formula & case & theory & nuclear quadrupole coupling constant (NQCC) of gallium-69 [MHz] & integrated spin magnetization in the atom's Voronoi volume [electrons] \\
\hline
hexagonal gallium nitride & defect pair of an indium-for-gallium substitution and a manganese-for-gallium substitution (InGa–MnGa), charge +1, spin 3/2, about C1 symmetry, nucleus: Ga with 4 N at 1.93 to 1.97 Å, 3.21 Å from the atom with the most spin & DD-PBE0 on HSE06 geometries & 11.8 & 0.013 \\
β-gallium oxide & molybdenum-for-gallium substitution (MoGa), charge +2, spin 1/2, on the Ga site with 6 O at a mean 2.00 Å, about Cs symmetry, nucleus: Ga with 6 O at 1.91 to 2.11 Å, 3.14 Å from the atom with the most spin, mean of 2 alike & r²SCAN on HSE06 geometries & 15.3 & 0.013 \\